r2SCAN meta-GGA predicts that BaSrGe (space group Pnma) has a cell volume per atom of 36.5 Å^3/atom.

r²SCAN+rVV10 gives YbHgSn₂P₂ (space group P3̄m1) a cell volume per atom of 24.3 Å^3/atom.

r2SCAN meta-GGA gives Nd2Co2Al (space group P4/mbm) a cell volume per atom of 20.6 Å^3/atom.

r2SCAN meta-GGA gives Zr₃Ge (space group I4̄) a cell volume per atom of 21.2 Å^3/atom.